Computed values

The reaction O-H* + Al(iBu)3 → O-Al(iBu)2* + isobutane (Al(iBu)3 = triisobutylaluminium) on amorphous SiO2 with 4.1 OH/nm² (1.45 nm² surface unit cell) was studied in r2SCAN+rVV10 (remark: one patch of a glass that a learned potential made; the reference surface relaxed to a lower form; the slab has a lower form), where its H–C separation at the saddle point for the bond that forms equals 1.51 Å, its Al–O separation at the saddle point for the bond that forms equals 1.93 Å, its d_TS(O–H) of the bond cleaved in the reaction equals 1.12 Å, its d_TS(Al–C) of the bond cleaved in the reaction equals 2.11 Å, its lower bound on the imaginary frequency of the transition state equals 615 cm-1 and its ΔE_ZPE of the transition state with respect to the isolated reactants equals -0.06 eV.

The reaction O-H* + Mo(MeCp)(CO)2(NO) → O-Mo(CO)2(NO)* + MeCpH (Mo(MeCp)(CO)2(NO) = dicarbonyl(methylcyclopentadienyl)(nitrosyl)molybdenum) on amorphous Al2O3 with 7.2 OH/nm² (1.11 nm² surface unit cell) was studied in r2SCAN+rVV10 (remark: crowded by its periodic images; one patch of a glass that a learned potential made; the slab has a lower form), where its H–C separation at the saddle point for the bond that forms equals 1.27 Å, its Mo–O separation at the saddle point for the bond that forms equals 2.03 Å, its d_TS(O–H) of the bond cleaved in the reaction equals 1.38 Å and its lower bound on the imaginary frequency of the transition state equals 749 cm-1.